Computed values

homogeneous gas reaction in which TiH$_2$Br$_2$ and AlH$_3$ swap ligands to yield TiH$_3$Br and AlH$_2$Br
functional: ωB97X-D3(BJ)
Ti-Br distance (reacting bond in the first reactant): 2.31 Å
Ti-Br Mayer bond order (reacting bond in the first reactant): 1.17
Hirshfeld charge on the Ti in the first reactant: 0.41 e
Al-H distance (reacting bond in the second reactant): 1.59 Å
Al-H Mayer bond order (reacting bond in the second reactant): 0.95
Hirshfeld charge on the Al in the second reactant: 0.49 e